Calculations on an O atom (bonded to 4 Zn; 2.59 Å from the defect) at interstitial H (charge -1; as H on metal; nearest metals Zn at 1.7 Å, Zn at 1.9 Å, Zn at 2.3 Å, Zn at 2.6 Å and Zn at 3.1 Å) in indium zinc oxide (amorphous, 1 In per 5 Zn) with r²SCAN (remark: not checked against measurements; a learned potential made the glass; usually not the lowest form at this charge; without the cell's charged background, about 0.2 eV higher per unit of positive charge; with the core hole its sign may differ) yield an initial-state contribution to the O 1s binding energy shift from the average over O atoms in the defect-free film of 0.02 eV and an initial-state O 1s core-level binding energy shift relative to the same atom in the defect-free structure of -0.18 eV.
Calculations on extra H atom at an interstitial site near the amorphous ZrO₂/amorphous Al₂O₃ interface (depth of 3.3 Å in amorphous ZrO₂ from interface 1, 1 O neighbor(s) in charge state +1, 2 Zr neighbor(s) in charge state -1) with r²SCAN (remark: one site in one model; one charge is only metastable; the glass itself may hold the carrier; the same calculation in HSE06 missed its lab check) yield a +1/0 CTL referenced to the VBM of amorphous ZrO₂ of 4.83 eV.
Calculations on interstitial hafnium in baddeleyite-type HfO₂ (total spin moment of 0 μB in the +4 charge state and 1 μB in the +3 charge state) with DD-r2SCAN (remark: an unsure charge correction; the host also self-traps holes; such barriers missed their lab check, and real ones can be far lower) yield an Eb (Marcus), hole capture, q = +3 of 2.21 eV.
Calculations on an In atom (bonded to 5 O; 3.60 Å from the defect) at an O vacancy holding two H (charge +2; as one H on metal and a hydroxyl; the missing O was bonded to 2 Ga and 1 Zn; nearest metals Ga at 1.9 Å, Ga at 1.9 Å, Zn at 2.6 Å, In at 3.6 Å and Ga at 3.8 Å) in InGaZnO₄ in a low-density amorphous state at 5.24 g/cm³ with HSE06 on r2SCAN geometries (remark: such values missed their lab check, which had only other elements; a learned potential made the glass) yield a ¹¹⁵In quadrupolar coupling constant C_Q of 206 MHz.
With PBEsol, we obtain for a rutile TiO₂ supercell (12 formula units) containing 1 oxygen vacancy and 2 Al substituting for Ti (lowest arrangement found, stress-free, space group Pm, the ideal rutile cell's axes a ≤ b, single domain at 0 K and fixed strain) (remark: the same calculation in r2SCAN+rVV10 missed its lab check; a very soft mode makes the permittivity uncertain along one axis; the cell is polar, so this may be a frozen ferroelectric's response; undoped rutile TiO2 comes out much too soft) a mean static dielectric constant ε0 of 185, a static relative permittivity along the a axis of 84.5, a static relative permittivity along the b axis of 84.5 and a static permittivity parallel to the c axis of 387.
With HSE06-D3//r2SCAN+rVV10, we obtain for SiH3(NMe2) adsorbed on bare rutile TiO2(110) (coverage 0.87 per nm², reacted: its Si on 2 O, rearranged, and in the adsorbate 1 Si-H bond opened and 1 N-H bond formed) (remark: not checked against measurements; electrons probably enter the slab's conduction band, so it's sensitive to the cell and method; depends on the slab's thickness; other products may be lower) a ΔE_ads, reactive, from the gas phase (exothermic < 0) of -1.75 eV.
With r2SCAN+rVV10, we obtain for (cyclopentadienyl)tris(dimethylamido)hafnium adsorbed on a full inhibitor layer of 1-hexyne (bound by BuCCH → C6H9* + ½ H2; 6.3 per nm²), less one molecule per cell, on clean Ru(0001) surface (1.57 nm² periodic slab model) a minimum Hf(molecule)–H(inhibitor) distance of 3.48 angstrom, a height of the precursor Hf atom above the topmost heavy atom of the undisturbed layer of 3.8 angstrom and a net Bader charge on the adsorbed molecule of 0.02 e.
With harmonic transition-state theory on r2SCAN+rVV10//rev-vdW-DF2, we obtain for the reaction SiHBr2* → SiHBr* + Br* on Si-terminated ZrSi2(021) (axes c < a < b) (remark: the same calculation in rev-vdW-DF2 missed its lab check on barriers) a lg(k_fwd/s⁻¹) at 200 °C of 7.6, a lg(k_fwd/s⁻¹) at 300 °C of 8.5, a lg(k_fwd/s⁻¹) at 400 °C of 9.1 and a lg(k_rev/s⁻¹) at 300 °C, site-normalised, unit coverages of 0.8.